Compound	Space group	Case	Theory	κC/(κP + κC) at 300 K (phonon BTE, ML potential) [%]	τ_4ph⁻¹/τ_tot⁻¹ for heat-carrying phonons at T = 300 K (machine-learned potential, Boltzmann equation) [%]	Λ at κ_cum/κL = 0.5 (MLP-based phonon BTE, 300 K) [nm]
CsGaS3	Cc	temperature: 300	Boltzmann equation in PET-MAD, on a structure that the potential relaxed and DFT didn't	32	20	3.2
KLi2PS4	I-42m	temperature: 300	Boltzmann equation in PET-MAD, on a structure that the potential relaxed and DFT didn't	8	14	18.4
PbBeGeO4	Pnma	temperature: 300	Boltzmann equation in PET-MAD, on a structure that the potential relaxed and DFT didn't	9	5	15.0
PtGeSb	P2_1/c	temperature: 300	Boltzmann equation in PET-MAD, on a structure that the potential relaxed and DFT didn't	1	4	68.4
BePdS2	P4_2/mmc	temperature: 300	Boltzmann equation in PET-MAD, on a structure that the potential relaxed and DFT didn't	0.0	7	117.9
RbNa2Ag3Sb2	R-3m	temperature: 300	Boltzmann equation in PET-MAD, on a structure that the potential relaxed and DFT didn't	15	13	9.3
Hf2N2S	P6_3/mmc	temperature: 300	Boltzmann equation in PET-MAD, on a structure that the potential relaxed and DFT didn't	1	5	36.2
dibismuth tritelluride	P2_1/m	temperature: 300	Boltzmann equation in PET-MAD, on a structure that the potential relaxed and DFT didn't	14	11	21.3